- isolated slab with 6 metal-atom layers built from bulk P21/c ZrO2 in the (-111) orientation, no surface passivation, Al incorporated on Zr sites of the uppermost cation layer, 2 per 44 Å² cell along with 1 oxygen vacancy: PBEsol on r²SCAN+rVV10 geometries (remark: not checked against measurements) E_sol(Al) w.r.t. α-Al₂O₃ and monoclinic ZrO2 0.878 eV per Al, doping-induced shift of the dopant-side vacuum level relative to the far-side vacuum level 0.10 eV
- hafnium silicate (I41/amd), Cu-for-Hf substitution, most favourable atomic arrangement for each defect charge: HSE (remark: the supercell may bias an open shell's anisotropy; not checked against measurements) thermodynamic transition level ε(-1/-2) relative to the valence band maximum at a hydrostatic volumetric strain of -1.5% 1.609 eV, thermodynamic transition level ε(-1/-2) relative to the valence band maximum at a hydrostatic volumetric strain of +1.5% 1.494 eV, defect level E(-1/-2) − E_v, (001) biaxial strain of -2% 1.642 eV, defect level E(-1/-2) − E_v, (001) biaxial strain of +2% 1.469 eV, Fermi level above E_V at which the stable charge state changes between -1 and -2, for the lowest-energy defect orientation at -1% strain under uniaxial stress along [100] 1.568 eV, Fermi level above E_V at which the stable charge state changes between -1 and -2, for the lowest-energy defect orientation at +1% strain under uniaxial stress along [100] 1.533 eV
- β-silicon nitride (P63/m), B-for-Si substitution adjacent to a B-for-Si substitution, charge -1, spin 1/2, about Cs symmetry, nucleus: B with 4 N at 1.59 to 1.71 Å, part of the defect, 1.71 Å from the atom with the most spin: DD-PBE0 on HSE06 geometries isotropic component of the boron-11 hyperfine interaction -18.1 MHz, axial part b of the boron-11 hyperfine tensor (where A∥ = a + 2b) 1.94 MHz, e²qQ/h for ¹¹B 0.63 MHz, N↑ − N↓ in the atom's Voronoi cell -0.011 electrons
- N occupying the oxygen site in a-Ga2O3: HSE06 (relaxed in HSE06) (remark: a learned potential made the glass; not checked against measurements, and a related check on crystals missed) standard deviation over sites of the effective correlation energy U 0.59 eV
- 3C-SiC (F-43m) with P on 1.56% of the Si sites (7.6×10²⁰ cm⁻³), periodic array of neutral dopants, at the undoped r2SCAN lattice, no spin-orbit coupling: TASK on r²SCAN geometries (remark: the same calculation in HSE06 missed its lab check) calculated change in the gap between the host-like VBM and CBM on doping -0.031 eV
- m-hafnium oxide, Ni-for-Hf substitution, net spin moment: 1 μB for charge -1, 2 μB for charge -2: r²SCAN (remark: the spin is unsure; this method missed its lab check) trap level E_t − E_v (−/2−) 1.20 eV, trap depth E_c − E_t (−/2−) 3.38 eV
- reaction Mo(PhEt)2* → Mo(cyclo[C(CHCH3)CHCHCHCHCH])(PhEt)* + H* on Mo(110) precovered with 4.6 CN per nm², 1.75 nm² cell, PhEt: ethylbenzene: RPBE//rev-vdW-DF2 (remark: this method puts whole depositions too far uphill) energy of reaction with all species adsorbed separately 0.54 eV
- SiH4(ads) → SiH3(ads) + H(ads) on TiSi2(111) (C54 phase, Si termination, Br precoverage 8.8 nm⁻²), surface cell area 1.36 nm²: r²SCAN+rVV10//rev-vdW-DF2 (remark: the same calculation in rev-vdW-DF2 missed its lab check on clean surfaces' barriers; the surface itself rearranges; an adsorbed state may be short-lived; the layer has a lower arrangement that the search missed; the barrier may be too high, as the path starts above the reactants' lowest state; counts from the reactant's rearranged layer; the top may be too high, as its layer is in a higher form than the reactant's; the search may have missed a lower arrangement of the layer; may include a further rebuilding of the surface; the layer is metastable) activation barrier for the back reaction starting from separately adsorbed products 0.74 eV
- wurtzite AlN with La on 8.33% of the cation sites, (0001) film at +2% biaxial strain, one quasi-random Al44La4N48 cell, single domain: LDA (remark: not checked against measurements) elastic stiffness C11 301 GPa, elastic stiffness C12 115 GPa, elastic stiffness C13 110 GPa, elastic stiffness C33 278 GPa, elastic stiffness C44 100 GPa
- ZrAl (Cmcm), 0.2 at.% Al-rich: PBEsol + dilute-defect thermodynamics (remark: the same calculation in r2SCAN missed its lab check on diffusion in compounds) c-axis effective activation energy for diffusion mediated by Al vacancies at 300 °C, E_f + E_m 3.71 eV, c-axis effective activation energy for diffusion mediated by Zr vacancies at 300 °C, E_f + E_m 3.84 eV, total effective activation energy Q_c for diffusion parallel to the c axis by the Al antisite/vacancy defect pair at 300 °C, sum of formation and migration terms 3.56 eV, total effective activation energy Q_c for diffusion parallel to the c axis by the Zr antisite/vacancy defect pair at 300 °C, sum of formation and migration terms 5.54 eV, effective activation energy of Al interstitial diffusion along the c axis at 300 °C (formation + migration) 3.14 eV, effective activation energy of Zr interstitial diffusion along the c axis at 300 °C (formation + migration) 4.69 eV
- bare Si(100), with buckled dimers (p(2×2)), I atom (bonded to Hf, and to Si of the surface; one of 2 alike) of intact adsorbed HfI4, coverage 0.85 per nm²: r²SCAN ΔSCF on r²SCAN+rVV10 geometries (remark: its lab check passed, but had no case like this) binding energy E_b of the iodine 3d5/2 level with respect to the vacuum level of the surface without adsorbates (calibrated to one measured line) 625.31 eV
- wurtzite aluminum nitride, N vacancy, charge +1, atom: N with 4 Al at 1.86 to 1.92 Å, 3.1 Å from the defect: r²SCAN ΔSCF (remark: such values missed their lab check) N 1s core-electron binding energy shift (ΔCEBE) relative to the pristine lattice 0.56 eV, initial-state component of the nitrogen 1s XPS chemical shift, referenced to the defect-free host 0.68 eV, final-state contribution to the N 1s core-level shift relative to the perfect crystal -0.12 eV